DFT results

RbNaHg<sub>2</sub>Br<sub>6</sub> [R-3], (11-20)-oriented surface, 10.7 Å thin film by hybrid DFT (HSE06) -> surface energy 0.02 J/m2
Sr2PdAl [R3m] by SG4 -> density of states within about 0.2 eV of the Fermi level 0.827 states/eV per atom, mean Fermi velocity 4.036 10⁵ m/s
HfTiW<sub>2</sub>As<sub>4</sub> [Cm] by PET-OMAD-S (machine-learned potential) -> volume 17.0 Å³/atom
B2 PdAl, molybdenum-on-palladium substitution, 1/16 substitution by hybrid DFT (HSE06) -> density of states within about 0.4 eV of the Fermi level 0.289 states/eV per atom
InAl<sub>4</sub>P<sub>3</sub>Sb<sub>2</sub> [R3m], (11-20)-oriented surface, 8.2 Å thin film by WC -> ionization energy 4.98 eV
Sr2PdAg3Sb4 [P-4m2], neutral Ag-on-Sb antisite (site 3 of 3), 40-atom cell, from the pure elements by DFT (r2SCAN) -> formation energy 1.34 eV
Zr<sub>3</sub>Zn<sub>2</sub>O [P4<sub>1</sub>32], (0 0 1)-oriented surface, 7.2 Å thin film by DFT (PBEsol) -> surface energy 1.92 J/m2
LaRhAsO [P4/nmm], neutral arsenic monovacancy, 32 atoms per supercell by DFT (r2SCAN) -> mean outward shift of the defect site's first shell of neighbours 0.044 Å, largest shift of a host atom 0.048 Å